With G0W0@ωB97X-D3(BJ)//ωB97X-D3(BJ), we obtain for gaseous Mn2(CO)10 (name: dimanganese decacarbonyl) (remark: not checked against measurements) a binding energy of occupied level 7, counted from the highest, with levels of like energy grouped of 14.8 eV, a binding energy of occupied level 8, counted from the highest, with levels of like energy grouped of 15.0 eV, a binding energy of occupied level 9, counted from the highest, with levels of like energy grouped of 15.7 eV, a binding energy of occupied level 10, counted from the highest, with levels of like energy grouped of 16.0 eV, a binding energy of occupied level 11, counted from the highest, with levels of like energy grouped of 16.4 eV and a binding energy of occupied level 12, counted from the highest, with levels of like energy grouped of 16.7 eV.
With G0W0@ωB97X-D3(BJ)//ωB97X-D3(BJ), we obtain for gaseous WCp(CO)2 (name: dicarbonyl(cyclopentadienyl)tungsten) (remark: not checked against measurements; a ground state's spin is unsure) a binding energy of occupied level 7, counted from the highest, with levels of like energy grouped of 10.4 eV, a binding energy of occupied level 8, counted from the highest, with levels of like energy grouped of 13.5 eV, a binding energy of occupied level 9, counted from the highest, with levels of like energy grouped of 13.8 eV, a binding energy of occupied level 10, counted from the highest, with levels of like energy grouped of 14.1 eV, a binding energy of occupied level 11, counted from the highest, with levels of like energy grouped of 14.5 eV and a binding energy of occupied level 12, counted from the highest, with levels of like energy grouped of 14.5 eV.
With G0W0@ωB97X-D3(BJ)//ωB97X-D3(BJ), we obtain for gaseous ZrMeF3 (name: trifluoro(methyl)zirconium) (remark: not checked against measurements) a binding energy of occupied level 7, counted from the highest, with levels of like energy grouped of 35.0 eV, a binding energy of occupied level 8, counted from the highest, with levels of like energy grouped of 35.9 eV, a binding energy of occupied level 9, counted from the highest, with levels of like energy grouped of 39.0 eV and a binding energy of occupied level 10, counted from the highest, with levels of like energy grouped of 40.2 eV.
With G0W0@ωB97X-D3(BJ)//ωB97X-D3(BJ), we obtain for gaseous YBr2(NH2) (name: amidodibromoyttrium) (remark: not checked against measurements) a binding energy of occupied level 7, counted from the highest, with levels of like energy grouped of 16.3 eV, a binding energy of occupied level 8, counted from the highest, with levels of like energy grouped of 22.9 eV, a binding energy of occupied level 9, counted from the highest, with levels of like energy grouped of 25.8 eV and a binding energy of occupied level 10, counted from the highest, with levels of like energy grouped of 33.4 eV.
With G0W0@ωB97X-D3(BJ)//ωB97X-D3(BJ), we obtain for gaseous CoCl(CO)2 (name: dicarbonylchlorocobalt) (remark: not checked against measurements) a binding energy of occupied level 7, counted from the highest, with levels of like energy grouped of 10.5 eV, a binding energy of occupied level 8, counted from the highest, with levels of like energy grouped of 10.6 eV, a binding energy of occupied level 9, counted from the highest, with levels of like energy grouped of 10.9 eV, a binding energy of occupied level 10, counted from the highest, with levels of like energy grouped of 11.4 eV, a binding energy of occupied level 11, counted from the highest, with levels of like energy grouped of 11.4 eV and a binding energy of occupied level 12, counted from the highest, with levels of like energy grouped of 11.7 eV.
With G0W0@ωB97X-D3(BJ)//ωB97X-D3(BJ), we obtain for gaseous ZrCl4(CO) (name: carbonyltetrachlorozirconium) (remark: not checked against measurements) a binding energy of occupied level 7, counted from the highest, with levels of like energy grouped of 13.3 eV, a binding energy of occupied level 8, counted from the highest, with levels of like energy grouped of 13.6 eV, a binding energy of occupied level 9, counted from the highest, with levels of like energy grouped of 16.4 eV, a binding energy of occupied level 10, counted from the highest, with levels of like energy grouped of 18.1 eV, a binding energy of occupied level 11, counted from the highest, with levels of like energy grouped of 20.9 eV and a binding energy of occupied level 12, counted from the highest, with levels of like energy grouped of 24.6 eV.
With G0W0@ωB97X-D3(BJ)//ωB97X-D3(BJ), we obtain for gaseous Pb(OH) (name: hydroxolead) (remark: not checked against measurements) a binding energy of occupied level 7, counted from the highest, with levels of like energy grouped of 16.3 eV, a binding energy of occupied level 8, counted from the highest, with levels of like energy grouped of 16.7 eV and a binding energy of occupied level 9, counted from the highest, with levels of like energy grouped of 29.1 eV.
With G0W0@ωB97X-D3(BJ)//ωB97X-D3(BJ), we obtain for gaseous SiF3(NHtBu) (name: (tert-butylamino)trifluorosilane) a binding energy of occupied level 7, counted from the highest, with levels of like energy grouped of 14.4 eV, a binding energy of occupied level 8, counted from the highest, with levels of like energy grouped of 15.1 eV, a binding energy of occupied level 9, counted from the highest, with levels of like energy grouped of 15.3 eV, a binding energy of occupied level 10, counted from the highest, with levels of like energy grouped of 15.6 eV, a binding energy of occupied level 11, counted from the highest, with levels of like energy grouped of 15.6 eV and a binding energy of occupied level 12, counted from the highest, with levels of like energy grouped of 16.2 eV.
Calculations on gaseous AlMeEt (name: ethyl(methyl)aluminium) with G0W0@ωB97X-D3(BJ)//ωB97X-D3(BJ) (remark: not checked against measurements) yield a binding energy of occupied level 7, counted from the highest, with levels of like energy grouped of 13.0 eV, a binding energy of occupied level 8, counted from the highest, with levels of like energy grouped of 13.9 eV, a binding energy of occupied level 9, counted from the highest, with levels of like energy grouped of 14.6 eV, a binding energy of occupied level 10, counted from the highest, with levels of like energy grouped of 15.1 eV, a binding energy of occupied level 11, counted from the highest, with levels of like energy grouped of 20.0 eV and a binding energy of occupied level 12, counted from the highest, with levels of like energy grouped of 21.9 eV.
Calculations on gaseous Re(O)Me (name: methyloxorhenium) with G0W0@ωB97X-D3(BJ)//ωB97X-D3(BJ) (remark: not checked against measurements) yield a binding energy of occupied level 7, counted from the highest, with levels of like energy grouped of 13.3 eV, a binding energy of occupied level 8, counted from the highest, with levels of like energy grouped of 13.4 eV, a binding energy of occupied level 9, counted from the highest, with levels of like energy grouped of 13.9 eV, a binding energy of occupied level 10, counted from the highest, with levels of like energy grouped of 13.9 eV, a binding energy of occupied level 11, counted from the highest, with levels of like energy grouped of 14.8 eV and a binding energy of occupied level 12, counted from the highest, with levels of like energy grouped of 15.0 eV.
Calculations on gaseous SiBr2 (name: dibromosilylene) with G0W0@ωB97X-D3(BJ)//ωB97X-D3(BJ) yield a binding energy of occupied level 7, counted from the highest, with levels of like energy grouped of 16.5 eV.
With G0W0@ωB97X-D3(BJ)//ωB97X-D3(BJ), we obtain for gaseous GeBr3I (name: tribromoiodogermane) a binding energy of occupied level 7, counted from the highest, with levels of like energy grouped of 17.6 eV.